Computed values

Within B2GP-PLYP-D3(BJ)//ωB97X-D3(BJ), the gas-phase ion-pair dissociation e⁻ + SF5Br → SF5⁺ + Br⁻ + e⁻ (remark: not checked against measurements) is found to have a thermochemical onset at 0 K of 8.23 eV.
gaseous NbBr2 (name: niobium dibromide) was studied in ωB97M-V//ωB97X-D3(BJ) (remark: not checked against measurements), where its IE_v equals 8.17 eV, its adiabatic ionisation potential (AIP) equals 7.92 eV and its electron affinity at the fixed neutral geometry equals 1.40 eV.